Computed values

crystal & symmetry & system & theory & remark & density of states within about 0.4 eV of the Fermi energy [states/eV per atom] \\
\hline
hexagonal PbSe₂Ta & P6̄m2 & W substitutional on Ta (W_Ta), x_W = 11.1% & PBE & doubtful & 0.343 \\